{"formula": "2nd Si-N scission intermediate (Si nitride model cluster: Si(NH2)2(OH)-NHSiH3, etchant: H3PO4, solvent: water)", "case": "3 further explicit waters, etchant at 1 mol/L, associative path; at this point: adduct", "xc": "B3LYP-D4/C-PCM", "internuclear distance of the scissile Si–N bond to the leaving group [angstrom]": 1.970}
{"formula": "sixth intermediate in the aqueous cleavage of the Si-N bond of Si(NH2)3-NHSiH3 (a cluster model of silicon nitride) by water (helped by H2SO4)", "case": "3 further explicit waters, etchant at 1 mol/L, its parts already together, associative path; at this point: adduct", "xc": "B3LYP-D4/C-PCM", "internuclear distance of the scissile Si–N bond to the leaving group [angstrom]": 1.948}
{"formula": "third transition state in the aqueous cleavage of the Si-N bond of Si(NH2)3-NH2 (a cluster model of silicon nitride) by HF with H3O⁺", "case": "3 further explicit waters, etchant at 1 mol/L, its parts already together, associative path; at this point: 2 H transfers", "xc": "B3LYP-D4/C-PCM", "internuclear distance of the scissile Si–N bond to the leaving group [angstrom]": 1.932, "imaginary-mode frequency ν_i (magnitude) [cm-1]": 842}
{"formula": "gas-phase ligand exchange SiH3N(CH3)2 + AlH3 → SiH4 + AlH2(N(CH3)2)", "xc": "ωB97X-D3(BJ)", "length of the reacting Si–N bond in the first reactant [angstrom]": 1.72, "Mayer bond order in reactant 1 of the Si–N bond involved in the reaction": 1.11, "Hirshfeld partial charge on the Si atom of the first reactant [e]": 0.34, "bond distance d(Al–H) (reactant 2, reacting bond) [angstrom]": 1.59, "Mayer bond order of the reacting Al-H bond in the second reactant": 0.95, "Hirshfeld charge of the aluminum atom in the second reactant [e]": 0.49}
{"formula": "the third intermediate in the aqueous cleavage of the Si-N bond of Si(NH2)2(OH)-NHSiH3 (a cluster model of silicon nitride) by water (helped by H2SO4)", "case": "3 further explicit waters, etchant at 1 mol/L, its parts already together, associative path; at this point: adduct", "xc": "B3LYP-D4/C-PCM", "internuclear distance of the scissile Si–N bond to the leaving group [angstrom]": 1.843}
{"formula": "third intermediate in the aqueous cleavage of the Si-N bond of SiH(NH2)2-NHSiH3 (a cluster model of hydrogen-rich nitride or polysilazane) by acid hydrolysis with H3O⁺", "case": "3 further explicit waters, etchant at 1 mol/L, associative path; at this point: adduct", "xc": "B3LYP-D4/C-PCM", "internuclear distance of the scissile Si–N bond to the leaving group [angstrom]": 1.746, "interatomic distance between Si and O in the new bond [angstrom]": 1.650, "angle subtended at the central atom by the added group and the leaving group [°]": 120}
{"formula": "first saddle point on the reaction path for Si–N bond rupture by H3PO4 in water-solvated Si(NH2)3-NHSi(CH3)3 (cluster model for SiCN)", "case": "3 further explicit waters, etchant at 1 mol/L, associative path; at this point: Si-O forms", "xc": "B3LYP-D4/C-PCM", "internuclear distance of the scissile Si–N bond to the leaving group [angstrom]": 1.726, "imaginary-mode frequency ν_i (magnitude) [cm-1]": 108, "incipient Si–O bond length [angstrom]": 2.387, "angle between the incoming and leaving groups at the reaction center [°]": 84}
{"formula": "fourth intermediate in the aqueous cleavage of the Si-N bond of Si(NHSiH3)(NH2)2-NHSiH3 (a cluster model of silicon nitride) by HF with H3O⁺", "case": "3 further explicit waters, etchant at 1 mol/L, its parts already together, associative path; at this point: adduct", "xc": "B3LYP-D4/C-PCM", "internuclear distance of the scissile Si–N bond to the leaving group [angstrom]": 1.982}
{"formula": "first saddle point on the reaction path for Si–N bond rupture by HF in water-solvated Si(CH2SiH3)(OH)2-NHSiH3 (cluster model for SiCN)", "case": "3 further explicit waters, etchant at 1 mol/L, associative path; at this point: Si-F forms", "xc": "B3LYP-D4/C-PCM", "internuclear distance of the scissile Si–N bond to the leaving group [angstrom]": 1.881, "imaginary-mode frequency ν_i (magnitude) [cm-1]": 68, "incipient Si–F bond length [angstrom]": 2.626, "angle between the incoming and leaving groups at the reaction center [°]": 176}
{"formula": "third intermediate in the aqueous cleavage of the Si-N bond of Si(NH2)3-NHSi(NH2)3 (a cluster model of silicon nitride) by OH⁻", "case": "3 further explicit waters, etchant at 1 mol/L, associative path; at this point: adduct", "xc": "B3LYP-D4/C-PCM", "internuclear distance of the scissile Si–N bond to the leaving group [angstrom]": 1.941, "interatomic distance between Si and O in the new bond [angstrom]": 1.672, "angle subtended at the central atom by the added group and the leaving group [°]": 93}
{"formula": "third intermediate in the aqueous cleavage of the Si-N bond of Si(NH2)3-NH2 (a cluster model of silicon nitride) by water (helped by H3PO4)", "case": "3 further explicit waters, etchant at 1 mol/L, associative path; at this point: adduct", "xc": "B3LYP-D4/C-PCM", "internuclear distance of the scissile Si–N bond to the leaving group [angstrom]": 1.977, "interatomic distance between Si and O in the new bond [angstrom]": 1.677, "angle subtended at the central atom by the added group and the leaving group [°]": 91}
{"formula": "product complex of the gas-phase ligand exchange Nb((CH3)3CN)(N(CH3)2)3 + SiH2Cl2 → Nb((CH3)3CN)(N(CH3)2)2Cl + SiH2ClN(CH3)2", "case": "S = 0", "xc": "ωB97X-D3(BJ)", "r_Si–N (bond formed during the reaction) [angstrom]": 1.82, "Si-N MBO (bond formed on reaction)": 0.81}
{"formula": "fourth transition state in the aqueous cleavage of the Si-N bond of Si(NH2)2(OH)-NHSiH3 (a cluster model of silicon nitride) by HF with H3O⁺", "case": "3 further explicit waters, etchant at 1 mol/L, its parts already together, associative path; at this point: 3 H transfers", "xc": "B3LYP-D4/C-PCM", "internuclear distance of the scissile Si–N bond to the leaving group [angstrom]": 1.818, "imaginary-mode frequency ν_i (magnitude) [cm-1]": 445}
{"formula": "second intermediate in the aqueous cleavage of the Si-N bond of Si(NHSiH3)3-NH2 (a cluster model of silicon nitride) by water (helped by acetic acid)", "case": "3 further explicit waters, etchant at 1 mol/L, associative path; at this point: adduct", "xc": "B3LYP-D4/C-PCM", "internuclear distance of the scissile Si–N bond to the leaving group [angstrom]": 2.130, "interatomic distance between Si and O in the new bond [angstrom]": 1.683, "angle subtended at the central atom by the added group and the leaving group [°]": 86}
{"formula": "the fifth transition state in the aqueous cleavage of the Si-N bond of Si(NH2)2F-NH2 (a cluster model of silicon nitride) by acid hydrolysis with H3O⁺", "case": "3 further explicit waters, etchant at 1 mol/L, associative path; at this point: 3 H transfers", "xc": "B3LYP-D4/C-PCM", "internuclear distance of the scissile Si–N bond to the leaving group [angstrom]": 1.970, "imaginary-mode frequency ν_i (magnitude) [cm-1]": 364}
{"formula": "fifth intermediate in the aqueous cleavage of the Si-N bond of Si(NH2)2F-NHSiH3 (a cluster model of silicon nitride) by HF", "case": "4 further explicit waters, etchant at 1 mol/L, associative path; at this point: adduct", "xc": "B3LYP-D4/C-PCM", "internuclear distance of the scissile Si–N bond to the leaving group [angstrom]": 2.043, "interatomic distance between Si and O in the new bond [angstrom]": 1.644, "angle subtended at the central atom by the added group and the leaving group [°]": 90}
{"formula": "third transition state for Si–N bond breaking in aqueous silicon nitride etching by H2O with the aid of H3PO4 (cluster model Si(NH2)F2-N(SiH3)2)", "case": "3 further explicit waters, etchant at 1 mol/L, associative path; at this point: Si-O forms", "xc": "B3LYP-D4/C-PCM", "internuclear distance of the scissile Si–N bond to the leaving group [angstrom]": 1.749, "imaginary-mode frequency ν_i (magnitude) [cm-1]": 86, "incipient Si–O bond length [angstrom]": 2.826, "angle between the incoming and leaving groups at the reaction center [°]": 81}
{"formula": "gaseous Si(NiPr2)", "case": "name: (diisopropylamido)silicon", "xc": "ωB97X-D3(BJ)", "R_Si–N [angstrom]": 1.705}
{"formula": "fourth intermediate in the aqueous cleavage of the Si-N bond of SiF3-NHSiH3 (a cluster model of silicon nitride) by water (helped by F⁻)", "case": "3 further explicit waters, etchant at 1 mol/L, associative path; at this point: adduct", "xc": "B3LYP-D4/C-PCM", "internuclear distance of the scissile Si–N bond to the leaving group [angstrom]": 1.960, "interatomic distance between Si and O in the new bond [angstrom]": 1.627, "angle subtended at the central atom by the added group and the leaving group [°]": 94}
{"formula": "the third transition state in the aqueous cleavage of the Si-N bond of Si(OH)3-NHBH2 (a cluster model of SiBN) by HF2⁻", "case": "3 further explicit waters, etchant at 1 mol/L, associative path; at this point: Si-N breaks", "xc": "B3LYP-D4/C-PCM", "internuclear distance of the scissile Si–N bond to the leaving group [angstrom]": 2.352, "imaginary-mode frequency ν_i (magnitude) [cm-1]": 213}
{"formula": "fourth transition state in the aqueous cleavage of the Si-N bond of Si(OH)2-NH in the ring Si(OH)2NH(SiH2NH)2 (a cluster model of silicon nitride) by water (helped by H3PO4)", "case": "3 further explicit waters, etchant at 1 mol/L, associative path; at this point: Si-N breaks", "xc": "B3LYP-D4/C-PCM", "internuclear distance of the scissile Si–N bond to the leaving group [angstrom]": 2.426, "imaginary-mode frequency ν_i (magnitude) [cm-1]": 161}
{"formula": "second intermediate in the aqueous cleavage of the Si-N bond of Si(NH2)3-NH2 (a cluster model of silicon nitride) by HF with H3PO4", "case": "3 further explicit waters, etchant at 1 mol/L, its parts already together, associative path; at this point: adduct", "xc": "B3LYP-D4/C-PCM", "internuclear distance of the scissile Si–N bond to the leaving group [angstrom]": 1.954, "interatomic distance between Si and F in the new bond [angstrom]": 1.682, "angle subtended at the central atom by the added group and the leaving group [°]": 175}
{"formula": "intermediate 1 in the scission of the Si-N bond of SiBN (cluster model Si(OH)3-NHBH2) by the HF2⁻ anion in an aqueous medium", "case": "3 further explicit waters, etchant at 1 mol/L, associative path; at this point: adduct", "xc": "B3LYP-D4/C-PCM", "internuclear distance of the scissile Si–N bond to the leaving group [angstrom]": 1.766, "interatomic distance between Si and F in the new bond [angstrom]": 1.755, "angle subtended at the central atom by the added group and the leaving group [°]": 89}
{"formula": "first transition state in the aqueous cleavage of the Si-N bond of Si(NH2)2(OH)-N(SiH3)2 (a cluster model of silicon nitride) by HF with H3O⁺", "case": "3 further explicit waters, etchant at 1 mol/L, its parts already together, associative path; at this point: Si-F forms and H transfer", "xc": "B3LYP-D4/C-PCM", "internuclear distance of the scissile Si–N bond to the leaving group [angstrom]": 1.717, "imaginary-mode frequency ν_i (magnitude) [cm-1]": 159, "incipient Si–F bond length [angstrom]": 2.391, "angle between the incoming and leaving groups at the reaction center [°]": 86}